Computed values

1. surface reaction CHCHCCH_ads → CHCHCC_ads + H_ads on single-crystal Ru(10-15): optB88-vdW//rev-vdW-DF2 (remark: not checked against measurements) reaction energy (each species adsorbed separately) -0.26 eV
2. orthorhombic Pca2_1 Hf0.5Zr0.5O2 with Al and Si on 6.25% and 3.12% of the cation sites and compensating V_O on 1.56% of the O sites, stress-free, one Zr15Hf14Al2SiO63 SQS, homogeneous ferroelectric reversal, oxygen shifting across the cation planes via the Pbcm phase: HSE06 on r²SCAN+rVV10 geometries (remark: the polar phase is strongly distorted) calculated band gap (at the transition state) 5.13 eV
3. the reaction TaH3(Cp)* → TaH2(Cp)* + H* on N-terminated ε-TaN(10-11): r²SCAN+rVV10//rev-vdW-DF2 (remark: this method puts whole depositions too far uphill) reaction energy (each species adsorbed separately) -0.52 eV
4. BaAg2 (P6/mmm, No. 191), after r2SCAN structural relaxation: r²SCAN + Boltzmann transport with a constant mean free path (remark: this method missed its lab check) ordinary weak-field Hall coefficient at 295 K (negative if electron-like) (field along a) -7.90 ×10⁻¹⁰ m³/C, ordinary weak-field Hall coefficient at 295 K (negative if electron-like) (field along c) -7.10 ×10⁻¹⁰ m³/C, ordinary weak-field Hall coefficient at 295 K (negative if electron-like) (averaged over directions) -7.63 ×10⁻¹⁰ m³/C
5. SiMe3(OMe) adsorbed on amorphous Si3N4 with 4.3 NH2 and 4.3 NH per nm², coverage 0.86 per nm², intact: r²SCAN+rVV10 (remark: one small patch, and a learned potential made the glass; the surface is metastable, as it has a lower form) deformation energy of the surface 0.09 eV, deformation energy of the adsorbate 0.03 eV, interaction energy of the deformed adsorbate and surface -0.81 eV, nonlocal dispersion term of the adsorption energy -0.39 eV
6. amorphous SiO2 with 4.1 OH per nm², etch step (*O)3SiF + HCOOH(g) → (*O)2SiF(OCHO) + *OH (HCOOH breaking the Si-O back bond), at the Si that starts bonded to F at 1.59, O at 1.60, O at 1.61 and O at 1.63 Å, whose 1.63 Å bond breaks, 1.45 nm² cell: rev-vdW-DF2//r²SCAN+rVV10 (remark: not checked against measurements; one patch of a glass that a learned potential made; one site of one small amorphous model; the reference surface relaxed to a lower form; the surface is metastable, as it has a lower form) adsorption energy before reaction (negative if bound) -0.76 eV, reaction energy (from the separated reactants to the product) -0.82 eV, reaction energy (from the separated reactants to the product, at the best site found) -1.06 eV
7. MoO(acac)(ad) → Mo(acac)(ad) + O(ad) on molybdenum (321), acac: acetylacetonate: harmonic transition-state theory on RPBE//rev-vdW-DF2 (remark: the barrier may be far too high, as the path may not begin at the reactant's lowest pose) log10 of the forward rate constant in s⁻¹ (200 °C) 1.0, log10 of the forward rate constant in s⁻¹ (300 °C) 3.0, log10 of the forward rate constant in s⁻¹ (400 °C) 4.5, log10 of the backward rate constant in s⁻¹ (300 °C, per site at unit coverages) 6.3
8. a-InGaZnO4 model prepared by cooling at 270 K/ps, In atom (bonded to 5 O; 2.80 Å from the defect) at an O vacancy holding one H (charge -1; as H on metal; the missing O was bonded to 2 In and 1 Ga; nearest metals Zn at 1.5 Å, In at 1.9 Å, Zn at 2.1 Å, Zn at 2.6 Å and Ga at 3.0 Å): r2SCAN (remark: such values missed their lab check, which had only other elements; a learned potential made the glass; metals trap two of the electrons, and in HSE06 such forms are almost never as stable as charge +1; includes a lasting rearrangement of the glass) quadrupole coupling C_Q of ¹¹⁵In 186 MHz, field-gradient asymmetry η 0.31